DFT results

r2SCAN+U predicts that Mn₇F₁₈ (space group P1̄) has an occupation n_3d per Mn atom of 4.9, a VBM-referenced center of mass of the occupied Mn 3d partial DOS of -3.55 eV, an occupation n_2p per F atom of 5.7 and a VBM-referenced center of mass of the occupied F 2p partial DOS of -4.77 eV.
r2SCAN+U predicts that LaMoO4 (space group P4/nbm) has an occupation n_5d per La atom of 1.1, a VBM-referenced center of mass of the occupied La 5d partial DOS of -5.00 eV, an occupation n_4f per La atom of 0.2, a VBM-referenced center of mass of the occupied La 4f partial DOS of -3.98 eV, an occupation n_4d per Mo atom of 3.5 and a VBM-referenced center of mass of the occupied Mo 4d partial DOS of -5.40 eV.